formula; symmetry; system; functional; result; lab value
WSe₂; -; Nb-for-W substitution (Nb_W) in a sheet, 11.1% Nb; DFT (LDA); "theoretical width of the largest electronic gap close to EF 1.634 eV; theoretical highest occupied to lowest unoccupied eigenvalue gap 0.000 eV"; -
zinc-blende GaP; F-43m; (110) surface, 7.8 Å film; DFT (LDA); specific surface energy 1.0 J m⁻²; surface energy = 1.9 J/m² (zinc-blende, (110) face)
NbWS2Se2; P3m1; Sb substituting for Se (next to 3 Nb), 1 in 8; PBE+D3(BJ); density of electronic states g(E) within roughly 0.4 eV on either side of the Fermi level 0.341 states/eV per atom; -
GeSe2; I-42d; Cl substituting for Se, 1 in 16; DFT-PBE; "total magnetization of the cell 1 μB; highest spin magnetic moment among all atomic sites 0.076 μB"; -